Calculated properties

* trigonal NiFeSb2 [P-3m1, No. 164]: DFT (r2SCAN) density 8.20 g/cm^3, energy relative to competing phases 99 meV/atom, cohesive energy 3.65 eV per atom, density of states at the Fermi energy 0.63 per eV per atom